Relaxed structures from a DFT study of an As dangling bond (backed by one As, one Ga and one In) near the interface of Al2O3 on As-terminated In0.5Ga0.5As(001)

They can include metastable forms and reference structures, such as a clean host or a free molecule. Learned potentials proposed many of the starting structures, and made any amorphous part.

A reaction's end (Al58As56Ga24H4In24O81, charge -1, net moment 1 μB), relaxed in r2SCAN:
247
Lattice="11.849 0 0 0 11.7451 0 -0.5169 -0.4714 31.2563" pbc="T T T"
As 0.945 0.744 0.222
As 7.941 2.079 0.228
As 4.135 4.704 0.192
As 8.122 7.735 0.254
As 10.644 4.82 0.395
H 5.242 5.726 0.396
As 0.664 6.49 0.488
As 3.474 9.352 0.626
As 9.604 9.697 0.64
In 11.803 2.749 1.573
In 5.793 8.712 1.561
Ga 2.653 11.461 1.61
Ga 8.523 0.001 1.744
In 5.722 2.935 1.685
Ga 2.623 5.702 1.898
Ga 9.008 5.928 1.86
In 11.693 8.597 1.89
As 4.112 1.293 3.02
As 10.084 1.375 3.115
As 7.388 4.407 3.119
As 4.186 7.176 3.183
As 7.256 10.166 3.212
As 1.421 4.107 3.303
As 1.397 10.12 3.311
As 10.138 7.271 3.521
Ga 8.691 2.817 4.591
Ga 2.85 2.71 4.687
In 5.715 5.706 4.706
Ga 2.812 8.621 4.688
In 11.587 11.605 4.683
In 5.66 11.652 4.657
In 11.725 5.631 4.794
Ga 8.652 8.739 4.778
As 1.425 1.278 6.138
As 7.328 1.346 6.096
As 4.174 4.183 6.177
As 10.03 4.209 6.171
As 1.468 7.161 6.187
As 7.288 7.216 6.175
As 4.134 10.13 6.155
As 10.038 10.164 6.217
Ga 8.67 -0.107 7.631
In 11.679 2.756 7.625
Ga 2.803 5.669 7.638
Ga 8.679 5.735 7.616
In 11.67 8.635 7.629
Ga 2.762 11.56 7.639
In 5.766 2.75 7.671
In 5.72 8.682 7.678
As 4.146 1.27 9.113
As 10.065 1.309 9.094
As 1.417 4.229 9.104
As 7.334 4.276 9.107
As 4.14 7.148 9.101
As 10.055 7.177 9.095
As 1.405 10.103 9.11
As 7.335 10.162 9.119
Ga 8.722 2.808 10.542
In 5.741 -0.16 10.647
Ga 2.783 2.744 10.576
In 5.724 5.713 10.621
In 11.632 5.679 10.576
Ga 2.75 8.585 10.563
Ga 8.713 8.685 10.581
In 11.656 11.582 10.582
As 1.397 1.308 12.048
As 7.367 1.391 12.03
As 1.358 7.144 12.04
As 7.36 7.192 12.035
As 4.145 10.016 12.007
As 4.131 4.203 12.067
As 10.084 4.181 12.07
As 10.091 10.131 12.078
Ga 2.753 11.479 13.418
Ga 8.769 -0.029 13.497
Ga 2.679 5.625 13.507
Ga 8.725 5.701 13.479
In -0.161 2.754 13.623
In 5.794 2.813 13.589
In -0.192 8.618 13.581
In 5.751 8.607 13.561
As 4.114 1.221 14.805
As 7.329 10.294 14.838
As 4.072 7.062 14.899
As 9.991 7.141 14.995
As 1.43 10.11 14.985
As 1.359 4.243 15.145
As 7.332 4.398 15.07
As 10.138 1.31 15.163
Ga 8.631 8.823 16.287
In 5.601 -0.198 16.4
Ga 2.739 2.518 16.398
Ga 2.861 8.623 16.409
Ga 8.738 2.941 16.478
In 5.515 5.677 16.599
In -0.134 5.945 16.642
In -0.149 11.434 16.7
H 11.263 8.473 17.309
As 6.551 7.952 17.521
H 8.426 0.317 17.715
As 7.333 1.368 17.746
As 2.081 0.587 17.793
As 4.545 3.458 17.752
As 10.33 9.511 17.929
As 4.688 9.601 17.89
As 1.679 7.233 18.053
As 10.003 4.55 18.217
Al 2.987 3.962 19.415
O 1.368 4.593 19.749
O 9.569 -0.185 19.762
O 6.874 5.893 19.814
Al -0.205 3.738 19.852
Al 6.926 7.845 19.905
O -0.017 1.961 19.977
Al 8.631 5.707 19.957
Al 1.57 1.076 20.093
Al 7.471 1.742 20.171
O 6.942 9.611 20.189
O 4.498 0.376 20.307
O 8.765 7.48 20.406
Al 10.387 1.08 20.515
O 9.125 2.366 20.525
O 3.808 5.192 20.499
Al 8.32 10.675 20.51
Al 5.597 10.818 20.561
Al 4.508 1.992 20.734
O 2.743 2.519 20.674
O 6.113 2.81 20.693
O 7.1 0.171 20.927
Al 5.458 5.759 20.851
Al 2.086 5.94 20.879
O 5.46 7.523 21.083
O 1.152 -0.086 21.311
O 2.637 7.559 21.434
O 11.134 3.879 21.593
O 8.735 4.977 21.598
O 0.355 6.442 21.551
Al 9.858 8.26 21.639
O -0.302 8.928 21.847
O 9.132 9.886 21.874
Al 9.329 3.35 22.018
Al 4.152 8.332 22
O 4.729 10.053 21.993
O 10.501 0.763 22.288
Al 6.184 3.354 22.443
O 1.996 4.833 22.411
O 6.233 5.154 22.392
Al 1.085 7.874 22.383
Al 0.653 10.426 22.378
O 4.423 2.693 22.481
O 7.794 2.573 22.646
Al 2.707 3.258 22.642
Al 0.209 5.03 22.579
Al 7.923 5.931 22.898
O 9.297 7.184 22.979
O 1.923 9.426 23.054
Al 9.742 10.877 23.205
Al 11.425 1.893 23.31
O 1.245 2.495 23.273
Al 4.792 11.003 23.547
O 5.887 0.77 23.739
O 10.09 3.012 23.678
O 4.114 7.749 23.717
O 11.408 10.748 23.825
O 8.468 0.038 24
Al 7.471 1.496 24.003
O 3.528 0.544 24.09
O 1.24 7.303 24.082
O 7.098 7.09 24.215
O 6.115 3.179 24.303
O -0.394 5.186 24.281
O 6.131 10.026 24.349
Al 4.626 1.979 24.397
O 8.319 4.886 24.369
Al 2.588 8.584 24.549
O 9.06 9.455 24.531
O 3.225 3.34 24.586
Al 8.822 7.733 24.61
Al 5.406 7.214 24.773
O 3.768 9.999 24.838
Al 9.966 4.324 24.876
Al 7.712 10.459 24.939
O 0.001 1.434 24.982
Al 6.688 4.652 25.088
Al 1.55 2.442 25.164
O 5.131 5.51 25.262
Al 0.836 6.068 25.302
Al -0.116 -0.245 25.382
Al 3.021 -0.263 25.647
O 7.9 1.684 25.796
Al 3.619 4.639 25.784
O 2.501 5.929 25.93
O 1.361 10.775 25.938
O 9.578 6.979 25.952
Al 5.313 9.877 25.968
O 4.938 1.997 26.238
O 0.99 3.734 26.207
O 2.46 1.342 26.255
O 5.334 8.119 26.307
O 2.242 8.464 26.31
O 9.867 3.484 26.432
O 10.337 0.075 26.469
Al 9.53 1.694 26.581
O 7.106 10.282 26.579
Al 6.554 2.351 26.741
O 6.829 4.113 26.738
O 0.315 6.711 26.888
O 4.413 11.14 26.866
Al 10.612 7.556 27.22
O 11.153 9.262 27.251
Al 1.147 9.578 27.329
O 3.516 3.877 27.433
Al 3.507 2.057 27.509
Al 2.16 7.005 27.453
Al 1.112 3.679 27.949
Al 5.216 7.641 28.036
Al 10.629 10.839 27.969
O 3.844 6.549 28.243
Al 7.687 10.041 28.241
Al 9.699 3.731 28.281
Al 6.763 4.864 28.331
O 6.896 2.042 28.41
O 9.379 1.957 28.354
O 6.597 6.599 28.411
O 8.395 8.488 28.376
O 0.465 11.143 28.373
O 1.848 2.148 28.594
O 1.778 8.462 28.65
Al 4.751 11.239 28.629
O 11.361 4.124 28.662
O 8.472 4.933 28.747
O 1.694 5.306 28.69
O 9.051 11.136 28.697
O 10.354 6.778 28.819
O 4.708 9.179 28.773
O 4.451 1.359 28.884
Al 3.622 4.909 28.959
O 6.546 11.195 28.997
Al 8.447 6.877 29.081
Al 8.002 0.828 29.186
O 5.429 4.119 29.203
O 2.978 11.055 29.177
Al 1.555 0.478 29.336
Al -0.072 5.75 29.33
Al 3.064 9.29 29.576
Al 5.668 2.374 29.686
H 9.514 9.431 30.468

A reaction's end (Al58As56Ga24H4In24O81, charge -1, net moment 1 μB), relaxed in r2SCAN:
247
Lattice="11.849 0 0 0 11.7451 0 -0.5169 -0.4714 31.2563" pbc="T T T"
As 4.04 4.744 0.137
As 0.971 0.682 0.252
As 8.166 7.67 0.281
As 8.414 1.825 0.389
As 10.643 4.737 0.412
H 5.245 5.635 0.383
As 0.643 6.429 0.501
As 3.538 9.349 0.621
As 9.696 9.588 0.658
In 5.952 2.73 1.318
In 11.797 2.671 1.598
In 5.857 8.685 1.551
Ga 2.739 11.463 1.621
Ga 8.733 11.615 1.816
Ga 2.635 5.706 1.88
Ga 9.026 5.838 1.888
In 11.764 8.537 1.906
As 4.25 1.315 2.927
As 7.391 4.266 3.022
As 4.234 7.152 3.171
As 7.335 10.109 3.231
As 10.209 1.286 3.251
As 1.465 4.072 3.279
As 1.472 10.083 3.305
As 10.179 7.213 3.518
Ga 2.951 2.69 4.61
Ga 8.735 2.773 4.569
In 5.782 5.624 4.617
In 5.714 11.636 4.597
Ga 2.879 8.597 4.677
In -0.076 5.583 4.778
Ga 8.702 8.678 4.779
In 11.718 11.538 4.762
As 1.546 1.27 6.138
As 7.368 1.309 6.085
As 4.229 4.166 6.149
As 7.324 7.143 6.144
As 4.197 10.123 6.136
As 10.062 4.181 6.163
As 1.507 7.14 6.165
As 10.091 10.108 6.228
In -0.114 2.725 7.573
In 5.812 2.728 7.636
Ga 2.847 5.655 7.589
Ga 8.72 5.705 7.6
In 5.772 8.644 7.619
In 11.72 8.595 7.63
Ga 2.845 11.551 7.634
Ga 8.718 11.608 7.599
As 4.202 1.272 9.123
As 10.11 1.293 9.062
As 1.453 4.225 9.063
As 7.369 4.25 9.101
As 4.174 7.14 9.065
As 10.081 7.156 9.099
As 1.462 10.09 9.098
As 7.373 10.132 9.083
Ga 2.816 2.769 10.53
Ga 8.765 2.781 10.512
In 11.666 5.654 10.542
Ga 2.809 8.581 10.537
In -0.153 11.57 10.541
In 5.739 5.698 10.572
Ga 8.731 8.671 10.554
In 5.804 11.566 10.608
As 1.413 1.351 11.993
As 7.406 1.375 12.022
As 1.396 7.134 12.003
As 7.334 7.196 12.009
As 4.209 10.019 11.997
As 10.108 10.136 12.044
As 4.151 4.213 12.061
As 10.105 4.173 12.054
Ga 2.817 -0.185 13.302
Ga 8.685 5.683 13.401
Ga 8.794 -0.045 13.482
Ga 2.697 5.642 13.485
In -0.159 8.623 13.501
In -0.142 2.757 13.605
In 5.822 2.811 13.55
In 5.778 8.61 13.597
As 4.155 1.227 14.791
As 1.442 10.229 14.817
As 4.024 7.092 14.938
As 9.989 7.12 14.871
As 7.438 10.252 14.889
As 1.403 4.225 15.148
As 7.333 4.401 15.055
As 10.142 1.322 15.158
Ga 2.865 8.841 16.268
Ga 8.803 8.762 16.315
In 5.644 -0.222 16.361
Ga 2.795 2.499 16.415
Ga 8.707 2.918 16.469
In 11.537 5.768 16.487
In 5.536 5.705 16.582
In -0.076 11.492 16.619
As 0.768 7.959 17.506
As 6.594 7.967 17.512
H 8.421 0.326 17.754
As 2.123 0.57 17.8
As 7.314 1.364 17.769
As 4.554 3.511 17.772
As 10.654 9.447 17.933
As 4.673 9.593 17.86
As 9.966 4.531 18.253
H 1.093 7.669 18.958
Al 2.987 3.982 19.434
O 9.603 -0.219 19.745
O 1.386 4.696 19.743
O 6.864 5.923 19.832
Al -0.188 3.78 19.862
Al 6.905 7.874 19.909
O -0.023 1.994 19.956
Al 8.619 5.739 19.988
Al 1.552 1.089 20.08
Al 7.446 1.773 20.194
O 6.929 9.649 20.184
O 4.518 0.393 20.315
O 8.756 7.518 20.408
Al 10.386 1.083 20.503
O 9.111 2.365 20.528
O 3.8 5.202 20.547
Al 8.323 10.701 20.518
O 2.722 2.528 20.63
Al 5.619 10.859 20.631
O 6.088 2.829 20.709
Al 4.48 2.009 20.751
Al 5.455 5.781 20.876
O 7.12 0.198 20.959
Al 2.109 5.882 21.027
O 5.435 7.551 21.079
O 1.112 -0.077 21.289
O 2.616 7.56 21.393
O 11.124 3.897 21.588
O 8.72 4.994 21.622
O 0.364 6.43 21.578
Al 9.824 8.283 21.669
O -0.328 8.933 21.836
O 9.107 9.911 21.891
Al 9.308 3.352 22.026
Al 4.126 8.355 22.006
O 4.719 10.073 22.014
O 10.476 0.783 22.282
O 6.212 5.165 22.404
Al 1.062 7.895 22.371
Al 0.62 10.443 22.376
O 4.39 2.707 22.483
Al 6.157 3.364 22.463
O 1.967 4.811 22.492
Al 0.16 5.034 22.617
O 7.773 2.586 22.665
Al 2.7 3.252 22.756
Al 7.894 5.936 22.939
O 9.271 7.202 22.996
O 1.911 9.438 23.024
Al 9.697 10.897 23.238
Al 11.392 1.889 23.333
O 1.219 2.476 23.298
Al 4.769 11.018 23.58
O 10.078 3.039 23.68
O 4.083 7.745 23.707
O 5.86 0.786 23.756
O 11.377 10.762 23.824
O 8.449 0.092 24.041
O 3.509 0.559 24.114
Al 7.425 1.541 24.061
O 1.214 7.329 24.063
O 7.066 7.124 24.196
O 6.093 3.174 24.311
O 11.406 5.217 24.297
O 8.276 4.891 24.408
O 6.113 10.058 24.371
Al 4.615 1.977 24.464
O 9.022 9.497 24.527
O 3.21 3.341 24.613
Al 8.774 7.773 24.62
Al 2.558 8.599 24.554
Al 5.378 7.205 24.773
O 3.74 10.004 24.836
Al 9.933 4.329 24.908
O -0.043 1.429 24.998
Al 7.685 10.507 24.98
Al 1.494 2.431 25.199
Al 6.662 4.61 25.155
O 5.116 5.501 25.282
Al 0.797 6.11 25.295
Al -0.161 -0.25 25.403
Al 2.991 -0.26 25.665
Al 3.58 4.657 25.814
O 7.814 1.668 25.885
O 2.459 5.947 25.906
O 1.33 10.781 25.932
O 9.517 7.018 25.962
Al 5.292 9.879 25.988
O 0.936 3.742 26.203
O 2.429 1.347 26.264
O 4.915 2.03 26.292
O 5.307 8.12 26.292
O 2.205 8.48 26.309
O 9.819 3.476 26.447
O 10.287 0.08 26.478
Al 9.468 1.69 26.624
O 7.073 10.28 26.607
O 6.804 4.083 26.798
Al 6.509 2.326 26.915
O 0.265 6.757 26.852
O 4.391 11.157 26.858
Al 10.566 7.58 27.228
O 11.116 9.284 27.248
Al 1.111 9.596 27.341
Al 3.434 2.084 27.538
O 3.418 3.902 27.452
Al 2.104 7.019 27.459
Al 1.078 3.714 27.948
Al 5.185 7.652 28.028
Al 10.587 10.849 27.987
O 3.798 6.582 28.205
Al 9.658 3.735 28.321
Al 7.649 10.058 28.278
O 9.318 1.969 28.377
Al 6.724 4.884 28.372
O 6.567 6.62 28.411
O 8.364 8.504 28.401
O 0.427 11.165 28.364
O 6.832 2.098 28.619
O 1.785 2.165 28.595
Al 4.712 11.264 28.631
O 11.325 4.141 28.662
O 1.625 5.378 28.652
O 1.74 8.481 28.652
O 4.683 9.198 28.744
O 9.014 11.143 28.704
O 8.438 4.951 28.771
O 10.327 6.793 28.821
O 4.388 1.376 28.874
Al 3.564 4.975 28.982
O 6.502 11.224 29.015
Al 8.42 6.892 29.104
O 5.335 4.188 29.175
O 2.938 11.057 29.156
Al 7.981 0.828 29.292
Al 1.517 0.485 29.352
Al -0.116 5.761 29.358
Al 3.045 9.297 29.571
Al 5.473 2.466 29.789
H 9.561 9.386 30.485

A reaction's end (Al58As56Ga24H4In24O81, charge -1, net moment 1 μB), relaxed in r2SCAN:
247
Lattice="11.849 0 0 0 11.7451 0 -0.5169 -0.4714 31.2563" pbc="T T T"
As 0.944 0.754 0.218
As 7.935 2.079 0.221
As 4.13 4.702 0.189
As 8.116 7.738 0.25
As 10.641 4.829 0.394
H 5.24 5.722 0.39
As 0.663 6.497 0.486
As 3.467 9.358 0.622
As 9.597 9.701 0.638
In 11.795 2.756 1.572
In 5.784 8.714 1.56
Ga 2.646 11.466 1.608
Ga 8.514 0.006 1.742
In 5.717 2.937 1.686
Ga 2.619 5.706 1.896
Ga 9.002 5.935 1.859
In 11.687 8.604 1.888
As 4.104 1.299 3.022
As 10.075 1.381 3.114
As 7.382 4.414 3.118
As 4.178 7.182 3.184
As 7.247 10.172 3.21
As 1.414 4.114 3.303
As 1.39 10.127 3.31
As 10.131 7.279 3.52
Ga 8.683 2.825 4.591
Ga 2.841 2.718 4.688
In 5.706 5.712 4.706
Ga 2.803 8.628 4.689
In 11.578 11.612 4.682
In 5.652 11.658 4.659
In 11.717 5.64 4.795
Ga 8.643 8.747 4.777
As 1.414 1.287 6.138
As 7.318 1.356 6.098
As 4.163 4.192 6.179
As 10.02 4.219 6.172
As 1.458 7.171 6.19
As 7.277 7.225 6.174
As 4.123 10.138 6.157
As 10.026 10.175 6.217
Ga 8.659 -0.095 7.635
In 11.669 2.766 7.626
Ga 2.793 5.68 7.641
Ga 8.667 5.747 7.617
In 11.657 8.648 7.63
Ga 2.75 11.571 7.641
In 5.756 2.76 7.675
In 5.709 8.691 7.679
As 4.133 1.282 9.115
As 10.052 1.327 9.099
As 1.406 4.24 9.107
As 7.32 4.292 9.11
As 4.128 7.16 9.105
As 10.043 7.188 9.096
As 1.387 10.121 9.112
As 7.323 10.173 9.121
Ga 8.71 2.83 10.548
In 5.727 -0.148 10.648
In 11.644 -0.14 10.591
Ga 2.771 2.757 10.581
In 5.712 5.726 10.63
In 11.619 5.69 10.577
Ga 2.732 8.599 10.56
Ga 8.702 8.697 10.582
As 7.353 1.408 12.027
As 1.345 7.155 12.039
As 7.352 7.205 12.041
As 4.12 10.034 12.003
As 1.379 1.335 12.061
As 4.112 4.22 12.075
As 10.073 4.203 12.084
As 10.078 10.146 12.078
Ga 2.736 11.499 13.423
Ga 8.756 -0.01 13.492
Ga 2.654 5.637 13.52
Ga 8.719 5.726 13.5
In 5.723 8.617 13.546
In -0.166 2.792 13.648
In 5.78 2.827 13.589
In -0.2 8.635 13.577
As 4.088 1.248 14.808
As 7.276 10.329 14.806
As 4.068 7.065 14.897
As 9.975 7.2 15.02
As 1.429 10.107 14.99
As 7.329 4.403 15.075
As 10.138 1.308 15.157
As 1.32 4.303 15.19
Ga 8.563 8.885 16.274
In 5.575 -0.172 16.402
Ga 2.703 2.542 16.399
Ga 2.883 8.631 16.399
Ga 8.74 2.935 16.468
In 5.507 5.674 16.599
In -0.179 6.04 16.702
In -0.176 11.397 16.706
As 6.53 7.956 17.519
H 8.427 0.303 17.719
As 7.34 1.364 17.741
As 4.54 3.448 17.742
As 2.064 0.583 17.779
As 10.257 9.483 17.885
As 4.684 9.616 17.894
As 1.688 7.29 18.102
As 10.002 4.544 18.217
H 0.831 8.435 18.613
Al 2.992 3.943 19.413
O 1.373 4.575 19.739
O 9.638 -0.247 19.751
Al -0.2 3.725 19.843
O 6.876 5.885 19.804
Al 6.929 7.834 19.898
O -0.011 1.951 19.975
Al 8.633 5.696 19.95
Al 1.574 1.062 20.085
Al 7.469 1.74 20.159
O 6.95 9.597 20.185
O 4.519 0.366 20.309
O 8.768 7.468 20.403
Al 10.403 1.054 20.507
O 9.133 2.333 20.514
O 3.813 5.178 20.493
Al 8.343 10.651 20.48
Al 5.616 10.807 20.558
Al 4.511 1.982 20.734
O 2.748 2.502 20.668
O 6.114 2.803 20.687
Al 5.46 5.749 20.842
O 7.132 0.157 20.898
Al 2.093 5.933 20.857
O 5.462 7.512 21.075
O 1.153 -0.1 21.303
O 2.642 7.552 21.425
O 0.359 6.434 21.534
O 11.136 3.87 21.583
O 8.735 4.96 21.589
Al 9.859 8.246 21.638
O -0.301 8.915 21.839
O 9.132 9.871 21.868
Al 9.334 3.332 22.004
Al 4.157 8.323 21.993
O 4.738 10.043 21.987
O 10.505 0.748 22.282
Al 6.188 3.346 22.438
O 1.999 4.826 22.397
O 6.236 5.146 22.384
Al 1.089 7.862 22.374
Al 0.652 10.414 22.373
O 4.425 2.687 22.477
O 7.797 2.561 22.634
Al 2.71 3.253 22.64
Al 0.213 5.022 22.565
Al 7.927 5.916 22.89
O 9.299 7.169 22.975
O 1.923 9.415 23.048
Al 9.741 10.866 23.196
Al 11.429 1.882 23.302
O 1.247 2.487 23.266
Al 4.794 10.994 23.541
O 5.89 0.763 23.727
O 10.092 2.999 23.667
O 4.116 7.741 23.71
O 11.406 10.734 23.82
O 8.47 0.027 23.995
Al 7.475 1.487 23.995
O 3.532 0.536 24.083
O 1.244 7.289 24.071
O 7.099 7.075 24.211
O 6.12 3.171 24.296
O -0.392 5.176 24.268
O 6.132 10.019 24.344
Al 4.629 1.971 24.389
O 8.322 4.874 24.361
Al 2.589 8.573 24.541
O 9.059 9.442 24.525
O 3.226 3.334 24.579
Al 8.82 7.721 24.606
Al 5.406 7.205 24.768
O 3.769 9.991 24.831
Al 9.97 4.311 24.865
Al 7.714 10.449 24.935
O 0.003 1.424 24.974
Al 6.691 4.646 25.081
Al 1.55 2.434 25.157
O 5.132 5.501 25.255
Al 0.838 6.054 25.294
Al -0.117 -0.255 25.375
Al 3.022 -0.27 25.64
O 7.901 1.677 25.789
Al 3.62 4.631 25.778
O 2.504 5.922 25.924
O 9.576 6.968 25.948
O 1.362 10.769 25.933
Al 5.313 9.87 25.963
O 2.462 1.336 26.246
O 4.939 1.991 26.23
O 0.99 3.731 26.197
O 5.333 8.111 26.301
O 2.241 8.457 26.302
O 9.87 3.475 26.422
O 10.337 0.067 26.463
Al 9.529 1.686 26.575
O 7.106 10.274 26.575
Al 6.555 2.345 26.733
O 6.831 4.107 26.732
O 0.315 6.703 26.876
O 4.413 11.133 26.859
Al 10.614 7.547 27.213
O 11.153 9.254 27.244
Al 1.146 9.571 27.322
O 3.515 3.871 27.428
Al 2.158 6.998 27.446
Al 3.506 2.051 27.502
Al 1.11 3.675 27.941
Al 5.215 7.635 28.031
Al 10.627 10.831 27.963
O 3.843 6.543 28.237
Al 7.686 10.036 28.237
O 9.377 1.951 28.347
Al 9.698 3.725 28.271
Al 6.763 4.859 28.325
O 6.894 2.035 28.402
O 6.597 6.593 28.405
O 8.394 8.483 28.373
O 0.463 11.135 28.369
O 1.846 2.143 28.584
O 1.778 8.456 28.642
Al 4.749 11.233 28.623
O 11.359 4.117 28.656
O 8.472 4.927 28.741
O 1.692 5.301 28.684
O 9.05 11.131 28.691
O 10.355 6.772 28.813
O 4.706 9.173 28.767
O 4.449 1.355 28.877
Al 3.621 4.904 28.954
O 6.544 11.189 28.993
Al 8.447 6.872 29.076
Al 8.001 0.824 29.181
O 5.428 4.113 29.196
O 2.976 11.05 29.169
Al 1.552 0.473 29.328
Al -0.075 5.741 29.33
Al 3.062 9.286 29.569
Al 5.668 2.368 29.678
H 9.503 9.439 30.465

A reaction's end (Al58As56Ga24H4In24O81, charge -1, net moment 1 μB), relaxed in HSE06:
247
Lattice="11.849 0 0 0 11.7451 0 -0.5169 -0.4714 31.2563" pbc="T T T"
As 4.05 4.741 0.127
As 0.971 0.677 0.253
As 8.171 7.674 0.294
As 8.441 1.829 0.395
As 10.65 4.73 0.405
H 5.253 5.638 0.37
As 0.634 6.423 0.494
As 3.531 9.331 0.624
As 9.697 9.576 0.668
In 5.972 2.719 1.311
In 5.857 8.688 1.546
In 11.802 2.667 1.594
Ga 2.749 11.462 1.615
Ga 8.74 11.609 1.819
Ga 2.638 5.709 1.862
Ga 9.031 5.83 1.885
In 11.769 8.531 1.9
As 4.264 1.314 2.92
As 7.392 4.262 3.018
As 10.218 1.285 3.248
As 4.241 7.152 3.159
As 7.332 10.107 3.227
As 1.463 4.077 3.268
As 1.472 10.081 3.295
As 10.188 7.209 3.511
Ga 2.953 2.69 4.6
Ga 8.74 2.772 4.565
In 5.784 5.626 4.608
In 5.717 11.635 4.595
Ga 2.88 8.595 4.669
In -0.071 5.583 4.772
Ga 8.705 8.676 4.773
In 11.724 11.536 4.755
As 1.544 1.272 6.131
As 7.367 1.31 6.081
As 4.234 4.168 6.139
As 7.322 7.142 6.138
As 4.201 10.123 6.131
As 10.071 4.182 6.159
As 1.504 7.141 6.161
As 10.099 10.109 6.221
In -0.111 2.727 7.569
In 5.813 2.731 7.629
Ga 2.849 5.657 7.584
Ga 8.723 5.705 7.597
In -0.127 8.598 7.626
In 5.774 8.645 7.612
Ga 2.846 11.554 7.63
Ga 8.721 11.608 7.594
As 4.207 1.276 9.118
As 10.116 1.295 9.059
As 1.45 4.227 9.06
As 7.365 4.252 9.097
As 4.179 7.143 9.061
As 10.087 7.159 9.096
As 1.457 10.094 9.096
As 7.371 10.133 9.079
Ga 2.817 2.773 10.529
Ga 8.765 2.783 10.51
In 11.669 5.659 10.539
Ga 2.811 8.586 10.535
In -0.152 11.574 10.54
In 5.74 5.701 10.569
Ga 8.732 8.674 10.552
In 5.806 11.57 10.601
As 1.409 1.357 11.992
As 7.401 1.377 12.021
As 10.109 4.179 12.05
As 1.394 7.139 12.003
As 7.329 7.2 12.008
As 4.216 10.026 11.994
As 10.112 10.14 12.044
As 4.157 4.218 12.061
Ga 2.821 -0.177 13.3
Ga 8.682 5.686 13.399
Ga 8.792 -0.042 13.484
In 5.821 2.814 13.549
Ga 2.7 5.648 13.487
In -0.158 8.627 13.5
In -0.144 2.764 13.602
In 5.777 8.616 13.594
As 4.156 1.237 14.796
As 1.443 10.233 14.813
As 4.03 7.103 14.939
As 9.991 7.125 14.869
As 7.427 10.256 14.892
As 1.395 4.234 15.147
As 7.328 4.405 15.056
As 10.145 1.33 15.157
Ga 8.802 8.768 16.308
Ga 2.865 8.85 16.271
In 5.642 -0.212 16.364
Ga 2.788 2.512 16.417
Ga 8.708 2.927 16.475
In 11.533 5.778 16.487
In -0.067 -0.243 16.605
In 5.532 5.71 16.58
As 0.754 7.974 17.493
As 6.586 7.973 17.51
H 8.428 0.331 17.754
As 2.131 0.565 17.794
As 7.317 1.364 17.77
As 4.561 3.514 17.77
As 10.656 9.464 17.911
As 4.684 9.597 17.855
As 9.974 4.531 18.256
H 1.077 7.682 18.944
Al 2.994 3.974 19.444
O 9.595 -0.212 19.75
O 1.394 4.687 19.752
O 6.868 5.928 19.839
Al -0.181 3.774 19.871
Al 6.903 7.874 19.911
O -0.025 1.987 19.958
Al 8.621 5.743 19.996
Al 1.547 1.075 20.079
Al 7.446 1.766 20.198
O 6.929 9.647 20.191
O 4.517 0.38 20.322
O 8.759 7.52 20.409
Al 10.383 1.084 20.51
O 9.108 2.366 20.532
Al 8.321 10.703 20.52
O 2.73 2.516 20.632
O 3.806 5.197 20.553
Al 5.62 10.853 20.638
O 6.085 2.815 20.715
Al 4.481 1.993 20.762
Al 5.458 5.78 20.88
O 7.116 0.193 20.959
Al 2.117 5.872 21.038
O 5.434 7.547 21.084
O 1.093 -0.091 21.283
O 2.619 7.554 21.398
O 11.13 3.89 21.595
O 8.725 4.992 21.626
O 0.377 6.416 21.585
Al 9.812 8.285 21.677
O -0.336 8.916 21.844
O 9.111 9.917 21.891
Al 9.309 3.35 22.03
Al 4.126 8.351 22.012
O 4.72 10.068 22.022
O 10.474 0.787 22.287
O 6.216 5.155 22.403
Al 1.063 7.886 22.372
Al 0.605 10.432 22.374
O 4.392 2.697 22.489
Al 6.157 3.355 22.465
O 1.976 4.802 22.497
Al 0.172 5.021 22.625
O 7.773 2.582 22.669
Al 2.706 3.244 22.76
Al 7.892 5.926 22.944
O 9.247 7.205 22.997
O 1.899 9.432 23.021
Al 9.687 10.895 23.248
Al 11.397 1.891 23.328
O 1.222 2.479 23.297
Al 4.766 11.014 23.589
O 10.082 3.038 23.679
O 4.08 7.746 23.712
O 5.861 0.782 23.768
O 11.368 10.759 23.825
O 8.443 0.091 24.052
O 3.514 0.554 24.121
Al 7.421 1.544 24.069
O 1.216 7.325 24.062
O 7.056 7.102 24.211
O 6.095 3.171 24.312
O 11.41 5.212 24.303
O 8.279 4.886 24.411
O 6.102 10.055 24.38
Al 4.616 1.972 24.472
O 9 9.496 24.52
O 3.212 3.336 24.614
Al 8.757 7.773 24.621
Al 2.551 8.598 24.552
Al 5.366 7.199 24.78
O 3.732 10.001 24.84
Al 9.937 4.321 24.907
O -0.031 1.424 24.986
Al 7.671 10.509 24.982
Al 6.657 4.616 25.149
Al 1.5 2.426 25.197
O 5.104 5.493 25.281
Al 0.794 6.119 25.298
Al -0.159 -0.247 25.402
Al 2.991 -0.262 25.668
Al 3.567 4.651 25.817
O 7.811 1.672 25.89
O 2.452 5.946 25.91
O 1.328 10.783 25.935
O 9.515 7.041 25.962
Al 5.284 9.873 25.994
O 0.946 3.733 26.203
O 2.433 1.344 26.263
O 4.914 2.038 26.295
O 5.3 8.115 26.297
O 2.19 8.478 26.302
O 9.819 3.474 26.447
O 10.298 0.097 26.482
Al 9.461 1.696 26.633
O 7.066 10.273 26.608
O 6.802 4.094 26.794
Al 6.506 2.338 26.915
O 0.26 6.761 26.855
O 4.388 11.153 26.858
Al 10.563 7.588 27.229
O 11.112 9.291 27.252
Al 1.105 9.596 27.34
Al 3.43 2.084 27.538
O 3.409 3.902 27.454
Al 2.102 7.023 27.458
Al 1.086 3.714 27.945
Al 5.181 7.652 28.033
Al 10.59 10.858 27.986
O 3.793 6.584 28.207
Al 9.658 3.741 28.326
Al 7.647 10.063 28.277
O 9.312 1.978 28.38
Al 6.723 4.89 28.37
O 6.563 6.624 28.42
O 8.355 8.511 28.417
O 0.43 11.162 28.368
O 6.829 2.103 28.617
O 1.787 2.161 28.594
O 1.747 8.488 28.645
Al 4.713 11.268 28.628
O 11.327 4.142 28.653
O 1.621 5.379 28.65
O 4.685 9.198 28.744
O 9.013 11.151 28.693
O 8.435 4.956 28.769
O 10.322 6.795 28.817
O 4.387 1.377 28.869
Al 3.56 4.977 28.98
O 6.502 11.228 29.013
Al 8.416 6.898 29.109
O 5.334 4.192 29.166
O 2.947 11.06 29.164
Al 7.975 0.832 29.29
Al -0.119 5.761 29.346
Al 1.521 0.483 29.353
Al 3.048 9.299 29.57
Al 5.468 2.472 29.782
H 9.547 9.384 30.493
